Calculated properties

| Formula | Case | Theory | Remark | ⁶⁷Zn quadrupolar coupling constant C_Q [MHz] |
|---|---|---|---|---|
| amorphous InGaZnO4 of low density (5.53 g/cm³) | Zn atom (bonded to 4 O; 2.40 Å from the defect) at interstitial H (charge +1; as a hydroxyl; nearest metals Zn at 2.4 Å, In at 2.6 Å, In at 2.7 Å, Ga at 2.9 Å and In at 3.4 Å) | LAK on r²SCAN geometries | such values missed their lab check; a learned potential made the glass; includes a lasting rearrangement of the glass | 28.6 |